Simulation summary

HSE06 + spin-orbit coupling gives holes in monoclinic AlKF$_{4}$ (P2$_{1}$/m) (remark: The holes are so heavy that they may hop rather than move in bands, which the calculation assumes) a maximum S²σ/τ at room temperature of 16 ×10¹⁰ W/(m K² s), a maximum S²σ/τ at 600 K of 17 ×10¹⁰ W/(m K² s) and a maximum S²σ/τ at 900 K of 17 ×10¹⁰ W/(m K² s). r²SCAN+U and HSE06 predicts that FeAl(BO3)2 (R-3) has a highest infrared-active longitudinal optical mode frequency of 1418 1/cm. PBEsol + spin-orbit coupling gives tetragonal NiLa$_{2}$Sb$_{4}$ (P$\bar{4}$m2) a TCR at room temperature of 0.35 % per K, a 77 K resistivity of 8.1 μΩ-cm, a resistivity of a 8 nm nanowire along the most favorable of the three axes at room temperature of 46 μΩ-cm, a current-weighted electron mean free path at room temperature of 5.4 nm, a Drude relaxation time at room temperature of 11 fs and an electron thermal conductivity k$_{e}$ at room temperature (WF law) of 18 W m⁻¹ K⁻¹. r²SCAN gives rhombohedral NbInMg$_{2}$O$_{6}$ (R3) (remark: signs depend on the cell's orientation) a clamped-ion electro-optic coefficient r$_{33}$ of 1.46 pm/V, a clamped-ion electro-optic coefficient r$_{51}$ of 0.31 pm/V, a clamped-ion electro-optic coefficient r$_{22}$ of -0.31 pm/V, a clamped-ion electro-optic coefficient r$_{11}$ of -0.20 pm/V, a clamped-ion electro-optic coefficient r$_{13}$ of 0.30 pm/V and a clamped-ion electro-optic coefficient r$_{41}$ of 0.00 pm/V. r²SCAN predicts that tetragonal TaSmNaKO$_{5}$ (P4/nmm) has an isochoric specific heat capacity (298 K) of 0.383 J/g·K. PBEsol + spin-orbit coupling predicts that tetragonal TiHfN$_{2}$ (I4$_{1}$/amd) has an intrinsic resistivity at 300 K of 21.0 μΩ-cm. HSE06 + spin-orbit coupling predicts that holes in monoclinic ScOF (P2$_{1}$/c) has a maximum S²σ/τ at room temperature of 44 ×10¹⁰ W/(m K² s), a maximum S²σ/τ at 600 K of 82 ×10¹⁰ W/(m K² s) and a maximum S²σ/τ at 900 K of 95 ×10¹⁰ W/(m K² s). r²SCAN + spin-orbit coupling predicts that electrons in hexagonal Nb$_{3}$SnS$_{6}$ (P6$_{3}$22) (remark: The undoped crystal's own electrons and holes change the coefficient by 10 μV/K or more up to 10²¹ per cm³ at 300 K, up to 10²¹ at 600 K and up to 10²¹ at 900 K, and the second set's often at heavier doping and lower temperature too. Those values, of which some even have their sign reversed, hang on the overlap, and on giving electrons and holes the same relaxation time. r2SCAN can close a real gap. HSE06 gives these bands no gap) has a Seebeck coefficient α for a doping density of 1e+18/cm³ at 900 K of 39 μV/K, a Seebeck coefficient α for a doping density of 1e+19/cm³ at 900 K of 39 μV/K, a Seebeck coefficient α for a doping density of 1e+20/cm³ at 900 K of 40 μV/K and a Seebeck coefficient α for a doping density of 1e+21/cm³ at 900 K of 49 μV/K.